First-principles data

| crystal | case | functional | remark | result |
|---|---|---|---|---|
| m-HfO₂(-111) with surface hydroxyls present as bridging OH (2.3 nm⁻²) and terminal OH (2.3 nm⁻²) | bis(cyclopentadienyl)ruthenium adsorbed, 1.31 nm² cell | r²SCAN+rVV10 | the reference surface relaxed to a lower form | change in the cell's dipole moment on adsorption (positive if its positive end points outward) 0.18 e Å; zero-point correction to the adsorption energy 0.03 eV; harmonic entropy of adsorption (250 °C, 1 bar) -160 J/(mol K) |
| amorphous SiO₂ with 4.1 OH/nm² | reaction [C7H5O2]* + MoO2Cl2 → Cl* + [C7H5O2]MoO2Cl at a full inhibitor layer of benzoic acid (bound by PhCOOH + OH* → C7H5O2* + H2O; 3.4 per nm²), 1.45 nm² cell | rev-vdW-DF2//r²SCAN+rVV10 | not checked against measurements; one patch of a glass that a learned potential made; the by-product is still bonded; the slab has a lower form | reaction energy (from the separated reactants to an intermediate that still holds the by-product) 0.77 eV |
| bare TiN(100) | Mo(CO)6 adsorbed on a full inhibitor layer of butyltrihydroxysilane (bound by Si(nBu)(OH)3 → SiC4H11O3* + ½ H2; 5.6 per nm²), less one molecule per cell,, 1.78 nm² cell | transition-state theory on optB88-vdW//r²SCAN+rVV10 | not checked against measurements; its electronic state is in doubt; with estimated vibrations | Arrhenius activation energy of molecular desorption (250 °C) 0.69 eV; log10 of the rate constant of molecular desorption in s⁻¹ (150 °C) 8.2; log10 of the rate constant of molecular desorption in s⁻¹ (250 °C) 9.8; log10 of the rate constant of molecular desorption in s⁻¹ (350 °C) 10.8 |
| W(110) (clean surface) | reaction Mo(NtBu)2(NMe2)2 → Mo(NtBu)2(NMe2)* + NMe2* (Mo(NtBu)2(NMe2)2 = bis(tert-butylimido)bis(dimethylamido)molybdenum) at a full inhibitor layer of butanethiol (bound by BuSH → C4H9S* + ½ H2; 6.1 per nm²), 1.48 nm² cell | rev-vdW-DF2//r²SCAN+rVV10 | not checked against measurements; a surface atom is drawn up, over an unknown barrier; from a constrained structure, not a true saddle | transition-state energy (relative to the separated reactants) 8.95 eV; activation barrier (from the adsorbed state) 9.46 eV; shift of the transition-state energy by the inhibitor (inhibited less uninhibited surface, each at its best site) 13.70 eV |